DFT results

Crystal  Space group  Theory  Result
monoclinic ordered Mg₀.₅Hg₀.₅S  C2/c, #15  DFT-LDA  average electron effective mass 0.64 m_0
tetragonal BiHf₂SbTi₂  I4mm, #107  HSE06 hybrid DFT  formation energy per atom -0.43 eV/atom